First-principles data

* TaMn intermetallic (R-3m): r²SCAN+DMFT at 600 K with a fixed double counting, paramagnetic energy gap from paramagnetic DMFT 0.0 eV, largest DMFT instantaneous local moment m_inst along the spin quantisation axis 2.14 μ_B, DMFT long-time local moment along one axis in the paramagnetic state, maximum over sites 0.74 μ_B
* LaYIn4 intermetallic (Pmma): r²SCAN (remark: the magnetic order is undecided) magnetic moment 0.06 μ_B/atom
* HfZn3 (Cmcm), (021) surface: r²SCAN vacuum work function 4.67 eV
* Bi2FeTe5 (P-1): r²SCAN+rVV10 volumetric mass density 7.16 g/cm³, energy above the lowest-energy combination of other phases 58 meV atom⁻¹, energy of cohesion 2.96 eV/atom, DOS at the Fermi level 0.24 per eV per atom
* CuMoF5 (P-1): r²SCAN+U B0 44 GPa
* cesium titanium telluride (CsTiTe2) (P-3m1): r²SCAN (remark: the magnetic order is undecided) magnetic moment 0.25 μ_B/atom
* sodium calcium antimonide (NaCaSb) (F-43m): r²SCAN magnetic moment 0.00 μ_B/atom
* rhenium nitride (Re3N4) (I-43d): r²SCAN average volume per atom 12.9 A^3/atom
* Li2Mg6FeGaO14C2 (Pc): r²SCAN+U largest atom-resolved magnetic moment 3.80 μ_B, μ_0M_s 0.00 T, energy of the lowest non-ferromagnetic order relative to the ferromagnetic state -201.1 meV per magnetic atom
* iron niobium telluride (FeNb4Te4) (Ibam), double counting: fixed, bands: pbesol, kelvin: 600: PBEsol+DMFT at 600 K with a fixed double counting, paramagnetic energy gap from paramagnetic DMFT 0.0 eV, ratio of the DMFT effective mass to the band mass 1.49, DMFT-calculated electronic heat capacity coefficient per f.u. 30.1 mJ/(mol K²), DMFT long-time local moment along one axis in the paramagnetic state, maximum over sites 0.69 μ_B, largest DMFT instantaneous local moment m_inst along the spin quantisation axis 1.90 μ_B
* beta-PbO2 (P4_2/mnm): the relaxation of a second structure type (r²SCAN) DFT band gap in the fluorite structure 0.00 eV
* zirconium titanium silicide (ZrTi2Si) (I4/mmm): r²SCAN formation energy -0.51 eV/atom
* zirconium arsenide (Zr3As) (I4/mmm): r²SCAN magnetic moment 0.17 μ_B/atom
* Fe4Ru3Pd intermetallic (P-6m2), double counting: fixed, kelvin: 600: r²SCAN+DMFT at 600 K with a fixed double counting smaller of the magnetic-ion shares of the valence and conduction band edge states in DMFT, taken as 0 when no gap exists or a wide band sets it 0.00 %
* mercury zinc oxide (Hg2ZnO3) (P2_1/c): r²SCAN+rVV10 average volume per atom 14.0 A^3/atom
* ZrC2N4 (Pbca): r²SCAN+rVV10 formation energy -0.63 eV/atom
* Rh2BaSiS6 (C2): r²SCAN magnetic moment 0.00 μ_B/atom
* Fe7Al8 intermetallic (Cmmm): r²SCAN formation energy -0.19 eV/atom
* Sc2PtAl (Fm-3m), (110) surface: r²SCAN surface energy 1.18 J/m²
* cobalt thorium chloride (CoThCl6) (C2/c): r²SCAN+U volumetric mass density 4.03 g/cm³, energy above the lowest-energy combination of other phases 7 meV atom⁻¹
* sodium niobium selenide (NaNb6Se8) (P-3): PBEsol+DMFT at 600 K with a fixed double counting smaller of the magnetic-ion shares of the valence and conduction band edge states in DMFT, taken as 0 when no gap exists or a wide band sets it 0.00 %
* Ti6CrFe5N2 (Imma): r²SCAN magnetic moment 0.43 μ_B/atom
* GeBO3 (Cm): r²SCAN shear modulus G 10 GPa, Young's modulus 27 GPa
* copper zirconium oxide (Cu3ZrO4) (P-1): r²SCAN average volume per atom 11.2 A^3/atom
* Cd4Hg3Te6I2 (Cm): r²SCAN+rVV10 volumetric mass density 6.45 g/cm³, energy of cohesion 2.08 eV/atom
* BaNi2Al intermetallic (P6/mmm): r²SCAN volumetric mass density 5.08 g/cm³, energy above the lowest-energy combination of other phases 388 meV atom⁻¹, energy of cohesion 3.73 eV/atom, DOS at the Fermi level 0.78 per eV per atom
* tungsten technetium silicide (W6TcSi2) (I4/mmm): r²SCAN magnetic moment 0.00 μ_B/atom
* TiZnSn6 intermetallic (P-3): r²SCAN volumetric mass density 5.75 g/cm³, energy above the lowest-energy combination of other phases 77 meV atom⁻¹, energy of cohesion 3.25 eV/atom, DOS at the Fermi level 0.16 per eV per atom
* manganese tin oxide (Mn2Sn2O5) (P2_1/c): r²SCAN+U+rVV10 average volume per atom 13.6 A^3/atom
* cubic ZrO2, (111) face: r²SCAN ionization potential 7.17 eV
* LuCo intermetallic (Pm-3m): r²SCAN formation energy -0.20 eV/atom
* iridium tantalum oxide (IrTa2O7) (Pnna): r²SCAN+rVV10 volumetric mass density 9.62 g/cm³, energy above the lowest-energy combination of other phases 92 meV atom⁻¹, energy of cohesion 6.82 eV/atom